DFT results

r²SCAN+rVV10 run on a free-standing (110) film of 8 cation layers cut from monoclinic (P21/c) HfO2, with 3 H2O taken up on each face per 38 Å² cell (remark: not checked against measurements; sensitive to the arrangement of H; the k-mesh can miss a band edge) finished: energy from the valence band maximum to the vacuum level (average of both surfaces) = 6.16 eV, depth of the conduction band minimum below the vacuum level, averaged over both faces = 1.40 eV, calculated bandgap energy (counting any surface states) = 4.75 eV